Computed values

Ga6P2As3Sb (space group P3m1) / LDA / D(E) averaged from about 0.4 eV below to about 0.4 eV above EF: 0.424 states/eV per atom
monoclinic VZrSi₄ (space group P2, #3) / r²SCAN / D(E) averaged from about 0.4 eV below to about 0.4 eV above EF: 0.328 states/eV per atom
cubic ordered Cd₀.₅Zn₀.₅V₂O₄ (space group F4̄3m, #216) / LDA / D(E) averaged from about 0.4 eV below to about 0.4 eV above EF: 0.524 states/eV per atom / spin polarization ratio near the Fermi energy: 7.42 % / maximum local spin moment: 0.450 Bohr magnetons
ReMoO6 (space group P4212) / optB88-vdW / D(E) averaged from about 0.4 eV below to about 0.4 eV above EF: 0.164 states/eV per atom
monoclinic ordered Sn₀.₃₇₅Si₀.₆₂₅ (space group Cm, #8), -3.6% [100] uniaxial strain / PBE (remark: doubtful) / D(E) averaged from about 0.4 eV below to about 0.4 eV above EF: 0.117 states/eV per atom
hexagonal Laves phase Os₂Y, (0001) in-plane biaxial strain of -4.5%, no out-of-plane cell relaxation / PBEsol / D(E) averaged from about 0.4 eV below to about 0.4 eV above EF: 0.720 states/eV per atom / total energy per atom referenced to zero strain: 136.6 meV atom⁻¹ / mean in-plane stress (negative in compression): -31.07 GPa
AgRu (space group Ama2) / PW91 / D(E) averaged from about 0.4 eV below to about 0.4 eV above EF: 1.111 states/eV per atom
trigonal GeGa₄Te₇ (space group P3̄m1, #164) / rev-vdW-DF2 / D(E) averaged from about 0.4 eV below to about 0.4 eV above EF: 0.463 states/eV per atom
cubic Ni₂Mn₃Si (space group Fd3̄m, #227), under biaxial strain of +1% in the (001) plane / PBEsol / D(E) averaged from about 0.4 eV below to about 0.4 eV above EF: 0.738 states/eV per atom / spin polarization ratio near the Fermi energy: -23.58 % / maximum local spin moment: 3.264 Bohr magnetons / total energy per atom referenced to zero strain: 2.090 meV atom⁻¹ / mean in-plane stress (negative in compression): 2.926 GPa
orthorhombic ReMo₃S₈ (space group Pmm2, #25), under biaxial strain of +1% in the (010) plane / GFN1-xTB (tight binding) (remark: doubtful: it relaxed to a cell whose proportions differ from the given one's by over 8%) / D(E) averaged from about 0.4 eV below to about 0.4 eV above EF: 0.230 states/eV per atom / total energy per atom referenced to zero strain: 1.901 meV atom⁻¹ / mean in-plane stress (negative in compression): 1.749 GPa
monoclinic NiCoRu₂Si₈ (space group P2/m, #10) / SCAN / D(E) averaged from about 0.4 eV below to about 0.4 eV above EF: 0.347 states/eV per atom
trigonal InAg₅AsO₆ (space group P312, #149), under biaxial strain of +1% in the (0001) plane / PBEsol / D(E) averaged from about 0.4 eV below to about 0.4 eV above EF: 0.135 states/eV per atom / total energy per atom referenced to zero strain: 1.674 meV atom⁻¹ / mean in-plane stress (negative in compression): 2.152 GPa